When CdRh2O4 in Fd-3m is calculated with r2SCANh, the calculated direct gap E$_g$^dir is 2.28 eV, the density is 7.55 g cm⁻³ and the formation energy with respect to competing phases is -75 meV per atom.
We ran hybrid DFT (HSE06) on BeCdSe$_2$ in I-42d, #122 and found that its calculated direct gap E$_g$^dir is 2.78 eV, its density is 5.23 g cm⁻³ and its formation energy with respect to competing phases is 35 meV per atom.
When CrMn$_2$SbO$_6$ in R3, #146 is calculated with r2SCAN+U, the calculated direct gap E$_g$^dir is 2.44 eV.
When Ga$_6$Ra$_5$O$_{14}$ in Cmc2$_1$, #36 is calculated with hybrid DFT (HSE06), the calculated direct gap E$_g$^dir is 4.15 eV, the density is 6.90 g cm⁻³ and the formation energy with respect to competing phases is 66 meV per atom.